DFT results

When FeNi3B3 (space group Cc) (biaxial ε∥ = -1.6%, (001) plane) is calculated with GGA-PBE, the maximum first-shell bond length around iron is 2.131 angstrom and the strain component in the direction normal to (001) is 1.501 %.
We ran GGA-PBEsol on iron carbide (Fe3C) (space group Pnma) (biaxial ε∥ = +0.75%, (100) plane) and found that its maximum first-shell bond length around iron is 1.968 angstrom.
When WFe (space group Cmmm) is calculated with GGA-PBEsol, the maximum first-shell bond length around iron is 3.131 angstrom.
We ran GGA-PBE on FeCoB (space group Amm2) (-3% axial strain in the [100] direction) and found that its maximum first-shell bond length around iron is 2.738 angstrom and its average transverse strain is 0.983 %.
We ran GGA-PBEsol on FeSb2S4 (space group Pnma) (at 6 GPa) (remark: doubtful) and found that its maximum first-shell bond length around iron is 2.302 angstrom and its dilatation ΔV/V is -7.481 %.
When oP10-iron tetraboride (biaxial ε∥ = -1.6%, (100) plane) is calculated with GGA-PBEsol, the maximum first-shell bond length around iron is 2.244 angstrom and the strain component in the direction normal to (100) is 1.432 %.
We ran GGA-PBE on Fe3PtPdNi (space group Amm2) (+1.6% axial strain in the [100] direction) and found that its maximum first-shell bond length around iron is 2.832 angstrom and its average transverse strain is -0.422 %.
When CrFePtNi (space group Pmm2) (biaxial ε∥ = +1.5%, (100) plane) is calculated with r²SCAN, the maximum first-shell bond length around iron is 2.860 angstrom and the strain component in the direction normal to (100) is -0.837 %.
We ran rev-vdW-DF2 on FeNbTe4 (space group Pm) (-1.5% biaxial strain in the (001) plane) and found that its maximum first-shell bond length around iron is 3.003 angstrom and its strain component in the direction normal to (001) is 1.545 %.
We ran GGA-PBE on MoFe2B4 (space group Immm) and found that its maximum first-shell bond length around iron is 2.186 angstrom.
We ran GGA-PBEsol on iron monoboride (FeB) (space group Pnma) (+1% axial strain in the [001] direction) and found that its maximum first-shell bond length around iron is 2.143 angstrom and its average transverse strain is -0.308 %.
When Fe4Co3Pt (space group Cmmm) is calculated with GGA-PBEsol, the maximum first-shell bond length around iron is 2.895 angstrom.
When FeCo9 (space group Amm2) (at 6 GPa) is calculated with GGA-PBE, the maximum first-shell bond length around iron is 2.492 angstrom and the dilatation ΔV/V is -2.638 %.
When FeCoPt (space group C2/m) (biaxial ε∥ = +1%, (100) plane) is calculated with GGA-PBEsol, the maximum first-shell bond length around iron is 2.668 angstrom and the strain component in the direction normal to (100) is -0.824 %.
When orthorhombic FeSe (space group Cmme) (+1.5% biaxial strain in the (001) plane) is calculated with rVV10, the maximum first-shell bond length around iron is 2.685 angstrom and the strain component in the direction normal to (001) is -1.131 %.
We ran GGA-PBEsol on Cr3Fe3GaBi (space group Pm) (-3% axial strain in the [100] direction) (remark: doubtful) and found that its maximum first-shell bond length around iron is 3.243 angstrom and its average transverse strain is 2.031 %.
When MnFe3Co4 (space group Cm) (biaxial ε∥ = +0.8%, (001) plane) is calculated with GGA-PBEsol, the maximum first-shell bond length around iron is 2.456 angstrom and the strain component in the direction normal to (001) is -0.601 %.
We ran GGA-PBE on MnFe2 (space group Fmmm) (biaxial ε∥ = +0.8%, (010) plane) and found that its maximum first-shell bond length around iron is 2.484 angstrom and its strain component in the direction normal to (010) is -0.686 %.
We ran GGA-PBE on FeSbAs (space group Pmn21) and found that its maximum first-shell bond length around iron is 2.587 angstrom.
When zeta-FeZn13 (biaxial ε∥ = +1%, (001) plane) is calculated with r²SCAN, the maximum first-shell bond length around iron is 2.573 angstrom.
We ran GGA-PBEsol on Fe3CoPdNi7 (space group Pmm2) and found that its maximum first-shell bond length around iron is 2.586 angstrom.
We ran LDA on marcasite FeS2 (space group Pnnm) and found that its maximum first-shell bond length around iron is 2.198 angstrom.
When Fe2Co2PtNi (space group Amm2) (biaxial ε∥ = -1.2%, (010) plane) is calculated with GGA-PBEsol, the maximum first-shell bond length around iron is 2.577 angstrom and the strain component in the direction normal to (010) is 1.407 %.
When MnFe2Pt3Ni6 (space group Pmm2) is calculated with GGA-PBEsol, the maximum first-shell bond length around iron is 2.578 angstrom.
When Fe3Ni3C2 (space group C2) (-4.5% axial strain in the [001] direction) is calculated with GGA-PBEsol, the maximum first-shell bond length around iron is 1.885 angstrom and the average transverse strain is 1.678 %.
When MnFe2Pt (space group Pmm2) (+3% axial strain in the [010] direction) is calculated with GGA-PBE (remark: doubtful), the maximum first-shell bond length around iron is 3.110 angstrom.
We ran GGA-PBEsol on copper iron tin sulfide (Cu2FeSnS4) (space group Fmm2) (+1.5% axial strain in the [100] direction) and found that its maximum first-shell bond length around iron is 2.249 angstrom and its average transverse strain is -0.511 %.
We ran GGA-PBE on Zr4Mo5Fe3 (space group C2/m) (-1% axial strain in the [010] direction) and found that its maximum first-shell bond length around iron is 2.642 angstrom and its average transverse strain is 0.354 %.
When ordered FeSe0.75Te0.25 (space group Pmm2) is calculated with GGA-PBEsol, the maximum first-shell bond length around iron is 2.588 angstrom.